DFT results

Cu [Fm-3m], (111) cleavage with Mn replacing Cu atoms at the fracture plane, 6.03 Mn atoms/nm² (1 per 3 primitive surface cells), charge-neutral supercell, cleaved between atomic layers 2.06 Å apart / PBEsol on rescaled r2SCAN geometries (remark: not checked against measurements) / change in rigid work of separation per Mn atom relative to the pure crystal 0.11 eV / peak cohesive stress in unrelaxed cleavage, approximated by the stress at r2SCAN's peak-stress opening 24.3 GPa / relative change in peak traction compared with the pure crystal, estimated at the r2SCAN peak opening 2.6 %